DFT results

| Compound | Case | Theory | Remark | Result |
|---|---|---|---|---|
| hydroxylated monoclinic HfO$_{2}$($\bar{1}$11) surface (2.3 terminal OH/nm², 2.3 bridging OH/nm²) | Si atom (in SiH3; bonded to 3 H, and to 2 O of the surface) of reacted SiH3Cl (split into SiH3 (on Hf and O) and Cl (on Hf)), coverage 0.76 × 10¹⁴ cm⁻² | HSE06 ΔSCF on r2SCAN+rVV10 geometries | its lab check passed, but had no case like this; other products may be lower | Si 2p3/2 binding energy (referenced to the vacuum level of the adsorbate-free surface, calibrated to one measured line) 106.71 eV |
| clean (110) surface of molybdenum in comparison with amorphous SiO$_{2}$ bearing 4.1 OH per square nanometer | initial uptake of tricarbonyl(trimethylenemethane)ruthenium after the inhibitor butanal (100 Pa; a layer with a one-molecule gap in each cell wherever it stays), at 10 Pa precursor | transition-state theory on r2SCAN+rVV10 (no better than guessing on published processes) | this method missed its lab check on sticking probabilities; first steps on ideal surfaces, not a film's selectivity; one patch of a glass that a learned potential made; the limits are for a further step that takes 1 s or no time; the reference surface relaxed to a lower form; the slab has a lower form; this approach missed its lab check on selectivity; uptake on Mo(110) is rough | lower limit of log_10[R$_{uptake}$(Mo(110))/R$_{uptake}$(SiO$_{2}$)] at 250 °C -14.6; lower limit of log_10[R$_{uptake}$(Mo(110))/R$_{uptake}$(SiO$_{2}$)] at 350 °C -12.5; upper limit of log10(R_Mo(110)/R_SiO$_{2}$) for uptake at 250 °C -13.1; upper limit of log10(R_Mo(110)/R_SiO$_{2}$) for uptake at 350 °C -9.2 |